Simulation summary

2H-WSe2 (P63/mmc), pair made of a vacant selenium site and a nitrogen atom occupying a selenium lattice site, 2H structure, cell fixed at measured values, net charge +1, local symmetry C_3v; r2SCAN; mean distance from N to 3 W neighbours (for the defect's N) 1.945 Å; net spin moment 0 μB